Calculated properties

diamond cubic Si, complex of Zn at a substitutional site and Al at a substitutional site (Zn_Si–Al_Si), lowest formation energy configuration for each q / hybrid DFT (HSE06) / relaxation volume for q = -1, EF at the VBM: 8.5 Å³ / V_rel (q = -1, EF = CBM): 11.4 Å³ / strain derivative of the defect formation energy, dE_f/dε, for biaxial tension in the (001) plane, q = -1, EF at the VBM: -66 meV/% / strain derivative of the defect formation energy for uniaxial stress along [110] (tensile strain positive), charge state -1, EF at the VBM, minimum over defect orientations: -81 meV/% / max ∂E_form/∂ε for [110] uniaxial stress, tension positive, maximum taken over orientations, charge state q = -1, εF = VBM: 19 meV/%
RhSi (space group Pnma), Ar in an interstitial position (Arᵢ), energetically most favorable site, Ar dislodges Si and takes its place, 4 Rh and 3 Si around Ar, host Si moved off regular sites / DFT (r2SCAN) (remark: rough, from a coarse k-mesh) / Ω_rel: 25.3 Å³
rutile SnO₂ (space group P4₂/mnm), Sc substituting for Sn (Sc_Sn), lowest formation energy configuration for each q / DD-r2SCAN (remark: not checked against measurements) / relaxation volume for q = -1, EF at the VBM: 2.6 Å³ / V_rel (q = -1, EF = CBM): -6.0 Å³ / strain derivative of the defect formation energy, dE_f/dε, for biaxial tension in the (001) plane, q = -1, EF at the VBM: -53 meV/% / formation energy change per unit tensile strain under [100] uniaxial stress, q = -1, EF at the valence band maximum: -11 meV/%
zinc blende GaAs, complex of a Ga-on-As antisite and C substituting for As (Ga_As–C_As), lowest formation energy configuration for each q / DD-r2SCAN (remark: the spin is unsure) / relaxation volume for q = +1, EF at the VBM: -17.1 Å³ / V_rel (q = +1, EF = CBM): 1.1 Å³ / minimum dE_f/dε over defect orientations for biaxial tensile strain in the (001) plane, q = +1, EF at the VBM: 56 meV/% / upper bound over defect orientations of the formation energy change per unit tensile biaxial strain in the (001) plane, charge +1, Fermi level at VBM: 109 meV/% / strain derivative of the defect formation energy for uniaxial stress along [110] (tensile strain positive), charge state +1, EF at the VBM, minimum over defect orientations: -21 meV/% / max ∂E_form/∂ε for [110] uniaxial stress, tension positive, maximum taken over orientations, charge state q = +1, εF = VBM: 76 meV/%
theta-Al₂O₃ (space group C2/m), complex of H in an interstitial position and N substituting for O (Hᵢ–N_O), lowest formation energy configuration for each q / hybrid DFT (HSE06) (remark: not checked against measurements) / defect relaxation volume for q = 0: 3.7 Å³ / formation energy sensitivity to equibiaxial tensile strain in the (001) plane for the defect with charge 0, ∂E_form/∂ε: -79 meV/% / strain derivative of the defect formation energy under uniaxial tension along [100], charge state 0: -38 meV/%
rutile GeO2 (space group P42/mnm), Tc on Ge's site, in its lowest form at each charge / DD-r2SCAN (remark: not checked against measurements) / relaxation volume for q = +2, EF at the VBM: 5.0 Å³ / V_rel (q = +2, EF = CBM): 21.7 Å³
wurtzite BeO (space group P63mc), S on O's site next to a vacancy of O, in the lowest form on its migration path / DFT (PBEsol) (remark: a rival form or path lies close; not checked against measurements) / relaxation volume for q = +2, EF at the VBM: 17.3 Å³ / V_rel (q = +2, EF = CBM): 32.7 Å³
zinc blende InP (space group F4̄3m), Hf substituting for In (Hf_In), lowest formation energy configuration for each q / DD-r2SCAN / relaxation volume for q = +1, EF at the VBM: 2.3 Å³ / V_rel (q = +1, EF = CBM): 16.4 Å³ / strain derivative of the defect formation energy, dE_f/dε, for biaxial tension in the (001) plane, q = +1, EF at the VBM: -9 meV/% / formation energy change per unit tensile strain under [110] uniaxial stress, q = +1, EF at the valence band maximum: -5 meV/%
monoclinic ZrO₂ (space group P2₁/c), complex of Nb substituting for Zr and Ca substituting for Zr (Nb_Zr–Ca_Zr), lowest formation energy configuration for each q / DD-r2SCAN (remark: not checked against measurements) / relaxation volume for q = -2, EF at the VBM: 6.8 Å³ / V_rel (q = -2, EF = CBM): 6.2 Å³
4H-SiC, complex of Mg substituting for Si and B substituting for C (Mg_Si–B_C), lowest formation energy configuration for each q / DD-r2SCAN (remark: not checked against measurements) / relaxation volume for q = -1, EF at the VBM: 11.5 Å³ / V_rel (q = -1, EF = CBM): 11.1 Å³ / strain derivative of the defect formation energy, dE_f/dε, for biaxial tension in the (001) plane, q = -1, EF at the VBM: -226 meV/% / strain derivative of the defect formation energy for uniaxial stress along [100] (tensile strain positive), charge state -1, EF at the VBM, minimum over defect orientations: -166 meV/% / max ∂E_form/∂ε for [100] uniaxial stress, tension positive, maximum taken over orientations, charge state q = -1, εF = VBM: -52 meV/%
wurtzite GaN (space group P63mc), As on N's site next to Ca on Ga's site, in its lowest form at each charge / DFT (r2SCAN) (remark: not checked against measurements) / relaxation volume for q = +1, EF at the VBM: 26.2 Å³ / V_rel (q = +1, EF = CBM): 31.9 Å³ / strain derivative of the defect formation energy, dE_f/dε, for biaxial tension in the (001) plane, q = +1, EF at the VBM: -465 meV/% / strain derivative of the defect formation energy for uniaxial stress along [100] (tensile strain positive), charge state +1, EF at the VBM, minimum over defect orientations: -247 meV/% / max ∂E_form/∂ε for [100] uniaxial stress, tension positive, maximum taken over orientations, charge state q = +1, εF = VBM: -32 meV/%
zircon-type ZrSiO₄, complex of H in an interstitial position and P substituting for Si (Hᵢ–P_Si), lowest formation energy configuration for each q / hybrid DFT (HSE06) (remark: not checked against measurements) / defect relaxation volume for q = 0: 0.1 Å³ / formation energy sensitivity to equibiaxial tensile strain in the (001) plane for the defect with charge 0, ∂E_form/∂ε: 9 meV/% / strain derivative of the defect formation energy for uniaxial stress along [100] (tensile strain positive), charge state 0, minimum over defect orientations: -4 meV/% / highest slope of formation energy vs. tensile strain among defect orientations, uniaxial stress along [100], charge 0: 13 meV/%
m-HfO₂, complex of Ti substituting for Hf and In substituting for Hf (Ti_Hf–In_Hf), lowest formation energy configuration for each q / hybrid DFT (HSE06) (remark: the pair may not be bound; not checked against measurements) / relaxation volume for q = -3, EF at the VBM: 8.1 Å³ / V_rel (q = -3, EF = CBM): 8.0 Å³
RuO₂ (space group P4₂/mnm), He diffusing interstitially, top of the minimum-energy path for diffusion along [001], 4 O and 4 Ru in the coordination shell of He / DFT (r2SCAN) (remark: run without spin, though r2SCAN would give the crystal moments; rough, from a coarse k-mesh) / Ω_rel: 2.6 Å³
hexagonal La₂O₃ (space group P3̄m1), complex of Y substituting for La and Y substituting for La (Y_La–Y_La), lowest formation energy configuration for each q / hybrid DFT (HSE06) (remark: not checked against measurements) / defect relaxation volume for q = 0: -13.8 Å³ / formation energy sensitivity to equibiaxial tensile strain in the (001) plane for the defect with charge 0, ∂E_form/∂ε: 145 meV/% / strain derivative of the defect formation energy for uniaxial stress along [100] (tensile strain positive), charge state 0, minimum over defect orientations: 23 meV/% / highest slope of formation energy vs. tensile strain among defect orientations, uniaxial stress along [100], charge 0: 27 meV/%
alpha-quartz SiO2 (space group P3221), Hf on Si's site next to interstitial H, in its lowest form at each charge / DD-r2SCAN (remark: not checked against measurements) / relaxation volume for q = +1, EF at the VBM: 18.2 Å³ / V_rel (q = +1, EF = CBM): 38.9 Å³ / strain derivative of the defect formation energy, dE_f/dε, for biaxial tension in the (001) plane, q = +1, EF at the VBM: -72 meV/% / strain derivative of the defect formation energy for uniaxial stress along [100] (tensile strain positive), charge state +1, EF at the VBM, minimum over defect orientations: -79 meV/% / max ∂E_form/∂ε for [100] uniaxial stress, tension positive, maximum taken over orientations, charge state q = +1, εF = VBM: 27 meV/%
Zr₃Al (space group Pm3̄m), one added atom of zirconium, occupying an Al site after displacing its Al atom / DFT (r2SCAN) (remark: a host atom left its site as it relaxed) / point-defect relaxation volume from a 216-site supercell calculation: 36.3 Å³ / d_min(defect–Al): 3.04 Å
diamond-cubic Ge (space group Fd-3m), N on Ge's site next to a vacancy of Ge, in its lowest form at each charge / DFT (r2SCAN) / relaxation volume for q = -2, EF at the VBM: -33.7 Å³ / V_rel (q = -2, EF = CBM): -48.6 Å³ / minimum dE_f/dε over defect orientations for biaxial tensile strain in the (001) plane, q = -2, EF at the VBM: 175 meV/% / upper bound over defect orientations of the formation energy change per unit tensile biaxial strain in the (001) plane, charge -2, Fermi level at VBM: 240 meV/% / strain derivative of the defect formation energy for uniaxial stress along [110] (tensile strain positive), charge state -2, EF at the VBM, minimum over defect orientations: 37 meV/% / max ∂E_form/∂ε for [110] uniaxial stress, tension positive, maximum taken over orientations, charge state q = -2, εF = VBM: 199 meV/%
beta-Ga₂O₃ (space group C2/m), complex of Zn substituting for Ga and Ca substituting for Ga (Zn_Ga–Ca_Ga), lowest formation energy configuration for each q / DD-r2SCAN (remark: not checked against measurements) / relaxation volume for q = -1, EF at the VBM: 15.6 Å³ / V_rel (q = -1, EF = CBM): 8.4 Å³
Ta₂N (space group P3̄1m), P diffusing interstitially, equilibrium site P in place of an ejected N, saddle of highest energy on the (001) in-plane path, P with 6 nearest Ta and 2 nearest N, host Ta moved off lattice sites / DFT (r2SCAN) (remark: rough, from a coarse k-mesh) / Ω_rel: 14.7 Å³
zinc-blende GaSb (space group F-43m), Si on Sb's site, in its lowest form at each charge / hybrid DFT (HSE06) (remark: not checked against measurements) / relaxation volume for q = -1, EF at the VBM: -16.1 Å³ / V_rel (q = -1, EF = CBM): -40.6 Å³ / strain derivative of the defect formation energy, dE_f/dε, for biaxial tension in the (001) plane, q = -1, EF at the VBM: 62 meV/% / formation energy change per unit tensile strain under [110] uniaxial stress, q = -1, EF at the valence band maximum: 30 meV/%
cubic BAs (space group F-43m), Ti on B's site, in its lowest form at each charge / DD-r2SCAN (remark: not checked against measurements) / relaxation volume for q = +1, EF at the VBM: 14.6 Å³ / V_rel (q = +1, EF = CBM): 13.6 Å³ / strain derivative of the defect formation energy, dE_f/dε, for biaxial tension in the (001) plane, q = +1, EF at the VBM: -204 meV/% / strain derivative of the defect formation energy for uniaxial stress along [110] (tensile strain positive), charge state +1, EF at the VBM, minimum over defect orientations: -174 meV/% / max ∂E_form/∂ε for [110] uniaxial stress, tension positive, maximum taken over orientations, charge state q = +1, εF = VBM: -26 meV/%
NiSi (space group Pnma), one added atom of chlorine, occupying a Si site after displacing its Si atom / DFT (r2SCAN) (remark: another form has nearly the same energy) / point-defect relaxation volume from a 192-site supercell calculation: 27.3 Å³ / d_min(defect–Ni): 2.23 Å / QTAIM charge of the Cl defect atom: -0.61 e
Ni₂Si (space group Pnma), bound Cl–vacancy pair, with the vacancy on the Si site,, Cl adjacent to 9 Ni / DFT (r2SCAN) (remark: rough, from a coarse k-mesh) / Ω_rel: 6.2 Å³
beta-Si₃N₄, complex of Ge substituting for Si and C substituting for N (Ge_Si–C_N), lowest formation energy configuration for each q / DFT (r2SCAN) (remark: not checked against measurements) / relaxation volume for q = -1, EF at the VBM: 7.7 Å³ / V_rel (q = -1, EF = CBM): 5.4 Å³ / strain derivative of the defect formation energy, dE_f/dε, for biaxial tension in the (001) plane, q = -1, EF at the VBM: -165 meV/% / strain derivative of the defect formation energy for uniaxial stress along [100] (tensile strain positive), charge state -1, EF at the VBM, minimum over defect orientations: -81 meV/% / max ∂E_form/∂ε for [100] uniaxial stress, tension positive, maximum taken over orientations, charge state q = -1, εF = VBM: 18 meV/%
Al3Ti (space group I4/mmm), interstitial C next to a vacancy of Al, vacancy on the 4d Al site, D022 structure / DFT (r2SCAN) / point-defect relaxation volume from a 256-site supercell calculation: 4.7 Å³ / d_min(defect–Al): 1.96 Å / distance from the C defect atom to the center of the vacant site: 2.29 Å / QTAIM charge of the C defect atom: -2.76 e
zinc blende BN, complex of O substituting for N and Be substituting for B (O_N–Be_B), lowest formation energy configuration for each q / DFT (r2SCAN) (remark: not checked against measurements) / defect relaxation volume for q = 0: 2.3 Å³ / formation energy sensitivity to equibiaxial tensile strain in the (001) plane for the defect with charge 0, ∂E_form/∂ε: -88 meV/% / strain derivative of the defect formation energy for uniaxial stress along [110] (tensile strain positive), charge state 0, minimum over defect orientations: -51 meV/% / highest slope of formation energy vs. tensile strain among defect orientations, uniaxial stress along [110], charge 0: -39 meV/%
zircon-type HfSiO₄, complex of P substituting for Si and F substituting for O (P_Si–F_O), lowest formation energy configuration for each q / DD-r2SCAN (remark: not checked against measurements) / relaxation volume for q = -4, EF at the VBM: 16.5 Å³ / V_rel (q = -4, EF = CBM): 1.0 Å³ / strain derivative of the defect formation energy, dE_f/dε, for biaxial tension in the (001) plane, q = -4, EF at the VBM: -225 meV/% / strain derivative of the defect formation energy for uniaxial stress along [100] (tensile strain positive), charge state -4, EF at the VBM, minimum over defect orientations: -144 meV/% / max ∂E_form/∂ε for [100] uniaxial stress, tension positive, maximum taken over orientations, charge state q = -4, εF = VBM: -69 meV/%
cubic Sc₂O₃, complex of H in an interstitial position and N substituting for O (Hᵢ–N_O), lowest formation energy configuration for each q / DD-r2SCAN (remark: the pair may not be bound; not checked against measurements) / relaxation volume for q = -2, EF at the VBM: 7.5 Å³ / V_rel (q = -2, EF = CBM): 4.9 Å³ / minimum dE_f/dε over defect orientations for biaxial tensile strain in the (001) plane, q = -2, EF at the VBM: -102 meV/% / upper bound over defect orientations of the formation energy change per unit tensile biaxial strain in the (001) plane, charge -2, Fermi level at VBM: -98 meV/% / strain derivative of the defect formation energy for uniaxial stress along [110] (tensile strain positive), charge state -2, EF at the VBM, minimum over defect orientations: -58 meV/% / max ∂E_form/∂ε for [110] uniaxial stress, tension positive, maximum taken over orientations, charge state q = -2, εF = VBM: -17 meV/%
Cu2O (space group Pn-3m), interstitial N, in the lowest form on its migration path / hybrid DFT (HSE06) (remark: a rival form or path lies close; not checked against measurements) / relaxation volume for q = +1, EF at the VBM: 3.4 Å³ / V_rel (q = +1, EF = CBM): 7.2 Å³
C-type Y₂O₃, complex of Hf substituting for Y and F substituting for O (Hf_Y–F_O), lowest formation energy configuration for each q / hybrid DFT (HSE06) (remark: not checked against measurements) / relaxation volume for q = -1, EF at the VBM: 3.4 Å³ / V_rel (q = -1, EF = CBM): -1.2 Å³
Pt (space group Fm-3m), Ni on Pt's site next to a vacancy of Pt, in the lowest form on its migration path / DFT (PBEsol) (remark: a rival form or path lies close; this method missed its lab check) / Ω_rel: -10.6 Å³